Lu3Cu4Si4 [Immm, orthorhombic], (001) face, top layer half a plane of Lu, then LuSi2 / DFT (r2SCAN) / work function: 2.70 eV
Bi8Se3 [R-3m], (10-11) surface, ending in Bi over Bi and Se / r²SCAN+rVV10 / work function: 4.10 eV
Zr3ZnIn2 [P4/mmm, tetragonal], (103) face, top layer Zr, then ZrZnIn2 / DFT (r2SCAN) / work function: 4.18 eV
BaLaZn2Ge2 [P-3m1, trigonal], (0001) face, top layer Ba, then ZnGe / DFT (r2SCAN) / work function: 2.93 eV
YMg2Co [P-1], (001) surface, ending in Mg over Mg and Y / DFT (r2SCAN) / work function: 3.76 eV
Co2TiSi [Fm-3m, cubic], (100) face, top layer TiSi, then 2 Co / DFT (r2SCAN) / work function: 3.69 eV
Hg3SeS2 [Cc, monoclinic], (001) face, top layer 3 Hg, then SeS2 / r²SCAN+rVV10 / work function: 4.67 eV
NbAu [Cmme], (111) surface, ending in Au over Nb / DFT (r2SCAN) / work function: 4.69 eV